Calculated properties

1. Ti5Ru4Cu (P4/m): PET-MAD-S 1.6 (machine-learned potential) C44 76.39 GPa, Poisson's ratio νH in the Hill approximation 0.274, longitudinal wave velocity of the polycrystalline aggregate 5.572 km s⁻¹, speed of sound (shear waves, polycrystal) 3.107 km s⁻¹, θD from elastic constants 421.9 K
2. Y6CoCu5 (C2/m), Ni substituting for Cu (site 2 of 3), 1 in 10: BEEF-vdW substitution energy -0.28 eV
3. tetragonal Na2AgCl3(001) surface (I4/mmm, tetragonal), thickness t = 8.3 Å: N12-SX calculated E_gap 3.46 eV
4. cubic Mg2NbIr(110) surface (F-43m, cubic), thickness t = 13.5 Å: PBEsol surface energy σ 1.76 J/m^2
5. orthorhombic Y4Au3Al (Pmm2, orthorhombic): MS0 density of states N(E) averaged over approximately EF ± 0.4 eV 0.788 states/eV per atom
6. tetragonal SmScSi(100) surface (I4/mmm, tetragonal), thickness t = 4.2 Å: r2SCAN density of states N(E) averaged over approximately EF ± 0.2 eV 1.541 states/eV per atom, spin polarization P close to the Fermi level 78.56 %, maximum site-projected spin moment 5.717 Bohr magnetons
7. tetragonal Be2CuGaSe4 (I-42m, tetragonal): HSE06 average volume per atom 19.5 Å^3/atom
8. orthorhombic ordered Ba0.75Sr0.25(001) surface (Cmcm, orthorhombic), thickness t = 3.4 Å: PBEsol work function Φ 2.35 eV
9. monoclinic ZrSe3 (zirconium triselenide) (P2_1/m, monoclinic), Mo substituting for Zr, 1/12 substitution: SevenNet-l3i5 (machine-learned potential) (remark: doubtful: it includes the strain energy of another functional's geometry) substitution energy 3.60 eV
10. tetragonal CuNi2AlTe4 (I-4, tetragonal): r2SCAN density of states N(E) averaged over approximately EF ± 0.4 eV 0.725 states/eV per atom, formation energy referenced to the I-42m phases of Cu3AlTe4 and Ni3AlTe4 3.961 meV/atom
11. BaRuZnP, (100)-oriented film, about 8 Å thick, orientation given in the ordered crystal's axes, with osmium in place of the outermost ruthenium: LDA calculated E_gap 0.00 eV
12. Mn2ZnC, (11-20) film, about 8 Å thick (on the ordered crystal's own axes), with Cu for the outermost Mn: PBEsol magnetization M 0.42 μB per atom
13. MnFeHfSi2 (I-4m2), neutral Hf-on-Fe antisite, 25-atom cell: r2SCAN mean outward displacement of first-shell atoms from the defect site 0.156 Å, largest displacement magnitude among host-lattice atoms 0.156 Å
14. BaBePH (P3m1), Cu substituting for Be, 1 in 9: PBEsol calculated largest gap near EF 1.189 eV, calculated E_gap (HOMO-LUMO) 0.000 eV
15. rhombohedral ordered Mg0.25Zn0.75Se0.75Te0.25(11-20) surface (R3m, rhombohedral), thickness t = 10.3 Å: rMS-RPBEl (remark: doubtful: it includes the strain energy of another functional's geometry) surface energy σ 0.23 J/m^2
16. monoclinic Ca2Zn3Al (Cm, monoclinic): LDA density of states N(E) averaged over approximately EF ± 0.4 eV 0.503 states/eV per atom